DFT results

| Crystal | Space group | Case | Theory | Remark | Calculated bandgap [eV] |
|---|---|---|---|---|---|
| MnZn2WO6 | P1 | spins up-up-down | HSE06 | - | 2.34 |
| trigonal WTeO$_{6}$ | P-3, no. 147 | - | HSEsol | - | 2.91 |
| monoclinic Ag$_{2}$CdS$_{2}$ | P2$_{1}$/c, no. 14 | - | r2SCANh | - | 1.18 |
| tetragonal Hf$_{4}$CoGa | P4/mcc, no. 124 | - | HISS+SOC | - | 0.00 |
| monoclinic In$_{4}$Hf$_{3}$PbTe$_{4}$ | Pm, no. 6 | - | HSE06+D3(BJ) | - | 0.00 |
| rhombohedral CsNa$_{2}$Bi | R-3m, no. 166 | - | HSE06 | - | 0.38 |
| rhombohedral SrLu$_{2}$HfO$_{6}$ | R-3, no. 148 | - | DD-RSH-CAM | - | 6.99 |
| orthorhombic arsenic dioxide | Pmna, no. 53 | external pressure of 4.5 GPa | rev-vdW-DF2 | - | 0.00 |
| UCdO4 | R-3m | +4.5% biaxial strain in the (0001) plane, other dimensions held | HSE06 | - | 3.40 |
| Mg3CrN4 | C2/m | - | HSEsol | - | 2.22 |
| Cs2PbZn2S4 | C2/m | - | HSE06 | - | 2.35 |
| tetragonal Ga$_{5}$As$_{2}$Sb$_{3}$ | I-4m2, no. 119 | +2.4% [110] uniaxial strain, lateral dimensions fixed | vdW-DF-cx | - | 0.00 |
| monoclinic TiTa$_{2}$NbS$_{8}$ | P2/m, no. 10 | [100], [001] shear strain component = +3.6% | HSE06+D3(BJ) | - | 0.00 |
| K3SF | Pm-3m | - | evGW@r2SCAN | - | 5.45 |
| orthorhombic C$_{26}$H$_{18}$N$_{4}$Ni | Cmc2$_{1}$, no. 36 | - | TM | - | 1.41 |
| tetragonal ScPt$_{5}$Sb | P4/mmm, no. 123 | external pressure of 4.5 GPa | HSE06 | - | 0.00 |
| monoclinic Hf$_{2}$SnSe$_{6}$ | C2/m, no. 12 | [010], [100] shear strain component = +1.8% | B3PW91 | - | 1.30 |
| C4H4I2ZnN2 | C2/c | on the lattice of C4H4I2HgN2 | rVV10 | - | 1.45 |
| Sr2MnWO6 | #14 | biaxially strained by +0.8% in the (100) plane | PBEsol0 | not the ground state | 3.29 |
| La9Fe2Sn3 | P-3m1 | - | SG4 | - | 0.00 |
| triclinic C$_{18}$H$_{4}$Br$_{4}$N$_{4}$S$_{4}$ | P-1, no. 2 | external pressure of 2 GPa | HSEsol | - | 1.89 |
| calcite-type iron borate | R-3c, no. 167 | uniaxial strain ∥ [0001]: +2% | r2SCAN+rVV10 | - | 1.63 |
| TaPd4 | I4/m | on the lattice of TaNi4 | SOGGA11 | - | 0.00 |
| SrAg4Sn | F-43m | - | HLE16 | - | 0.00 |